Computed values

* Ni(acac) adsorbed on Al/Ni-terminated NiAl(110), acac: acetylacetonate: rev-vdW-DF2 d_min(Ni–Al), adsorbate Ni to surface Al 2.36 angstrom, shortest nickel-nickel bond from adsorbate to surface 2.38 angstrom, d_min(O–Al), adsorbate O to surface Al 1.90 angstrom, max. C-C bond length (adsorbate) 1.51 angstrom, r_max(Ni–O), adsorbate-internal bonds 2.04 angstrom, r_max(C–O), adsorbate-internal bonds 1.31 angstrom